According to PBEsol+DMFT at 600 K with a fixed double counting, paramagnetic, Ga3CoCr6 (space group No. 123) (double counting: fixed, bands: pbesol, kelvin: 600) has a band gap of the paramagnetic state from DMFT of 0.0 eV, a m*/m_band (DMFT) of 2.40, a linear specific-heat coefficient γ (DMFT, per f.u.) of 91.5 mJ/(mol K²), a maximum single-axis long-lived local moment of the paramagnetic phase from DMFT of 1.35 μ_B and a largest instantaneous local magnetic moment along one axis from DMFT of 2.46 μ_B.

According to r²SCAN+U, CaLa3Mn2TiNbO12 (space group P1) has an E_form of -3.3 eV atom⁻¹.

At the r2SCAN meta-GGA level, Mg2Mn3Ga (space group R-3m) shows an E_form of -0.1 eV atom⁻¹.

At the r2SCAN meta-GGA level, C15b SnCu4Mg shows a K0 of 116 GPa.